{"compound": "WMoO6", "space_group": "P21", "system": "-0.75% uniaxial strain along [010]", "method": "PBEsol", "energy relative to the unstrained cell [meV/atom]": 0.096, "uniaxial stress, positive in tension [GPa]": -0.471}
{"compound": "Al2Mg3S6", "space_group": "R3, #146", "method": "r2SCAN", "hole mass (harmonic mean over directions) [m_e]": 2.116}
{"compound": "NbYO4", "space_group": "Cmmm, #65", "method": "SevenNet-0 (machine-learned potential)", "bulk modulus [GPa]": 156}
{"compound": "Ni3MnF8", "space_group": "P2/m, #10", "method": "LDA+U", "remark": "doubtful", "hole mass (harmonic mean over directions) [m_e]": 4.088}
{"compound": "LuYLa2O6", "space_group": "P3m1, #156", "system": "P3m1 ordering, 30% unlike pairs", "method": "PBE", "energy of formation [eV/atom]": -3.47}
{"compound": "BiSrBa", "space_group": "Imm2, #44", "system": "biaxially strained by -1.2% in the (100) plane", "method": "PBE", "longest distance from Bi to its first shell of neighbours [Å]": 3.804, "strain normal to the (100) plane [%]": 0.656}
{"compound": "wurtzite GaSb", "space_group": "P6_3mc, #186", "system": "biaxially strained by +3.6% in the (0001) plane", "method": "PET-MAD-S 1.6+D3(BJ) (machine-learned potential)", "volume [Å³/atom]": 30.1}
{"compound": "In3P2As", "space_group": "C222_1, #20", "method": "PET-OMat-S (machine-learned potential)", "shear modulus (Hill average) [GPa]": 29.76, "Young's modulus (Hill average) [GPa]": 75.42, "highest zone-centre vibration of the computed cell [cm⁻¹]": 306.1, "energy relative to the C222 order [meV/atom]": -1.064, "Poisson's ratio (Hill average)": 0.267, "Vickers hardness (empirical estimate) [GPa]": 4.493}